1. intermetallic RuRhCo (space group I4mm), neutral Rh monovacancy, relative to the pure elements, supercell of 27 atoms: PBEsol energy of formation 2.47 eV
2. Bi1 S1 Te1 (space group C2/m), (001) facet, 5.6 Å thin film: HSE06 VBM depth below vacuum 4.72 eV
3. BaLaZn2Si2 (space group P-3m1), (11-20) surface, 6.4 Å film: r²SCAN+SOC work function Φ 3.36 eV
4. Cd1 Mg1 S1 Se1 (space group Pm), Cl substituting for S (next to 3 Cd and 1 Mg), 1 in every 8 substituted: r²SCAN+D4 theoretical widest band gap in the vicinity of the Fermi level 1.976 eV, theoretical gap between the highest occupied and lowest unoccupied levels 0.000 eV